Calculated properties

According to r²SCAN with spin–orbit coupling, n-type carriers in HfZr3O8 [P1] has a highest power factor over relaxation time (300 K) of 17 ×10¹⁰ W/(m K² s), a highest power factor over relaxation time (600 K) of 35 ×10¹⁰ W/(m K² s) and a highest power factor over relaxation time (900 K) of 45 ×10¹⁰ W/(m K² s).